Calculated properties

Within r2SCAN meta-GGA, hydrogen trapped by the vanadium vacancy in VSi$_{2}$ (P6$_{2}$22, hexagonal) (H coordinated by 1 V and 2 Si) is found to have a shortest H-V distance of 1.72 Å, a shortest H-Si distance of 1.78 Å and a distance of H from the nearest ideal V site (a vacated one) of 1.55 Å.
Within r2SCAN meta-GGA, H trapped at a vacancy of C in V2AlC (P63/mmc) (H next to 6 V) is found to have a shortest H-V distance of 2.01 Å and a distance of H from the nearest ideal C site (a vacated one) of 0.00 Å.